- Y2Cu2Bi (P4/mbm): DFT-r2SCAN EFG tensor eigenvalue Vzz for Bi -41.8 ×10²¹ V/m², ηQ(Bi) 0.00, absolute value of eQV_zz/h at the bismuth nucleus 427 MHz, position of the highest-frequency peak in the bismuth NQR spectrum 71.1 MHz
- tetragonal SrPdSn3 (I4mm, #107), 119Sn Mössbauer spectrum: DFT-r2SCAN average isomer shift relative to CaSnO3 or SnO2 2.20 mm/s
- tetragonal YFe2P2 (I4/mmm, #139): DFT-r2SCAN Y 4d orbital occupancy per atom 2.3, Fe 3d orbital occupancy per atom 7.1, centroid of the occupied Fe 3d PDOS (EF = 0) -2.29 eV, P 3p orbital occupancy per atom 3.6, centroid of the occupied P 3p PDOS (EF = 0) -5.21 eV
- C18H18Eu2N2O22 (P-1): r2SCAN+rVV10 shifted to the HSE06 gap refractive index at 589 nm for light polarized at 33° to a 1.59, refractive index n for 589 nm light polarised at 19° to the c axis 1.75, RI at 589 nm (vibration direction 21° from b) 1.81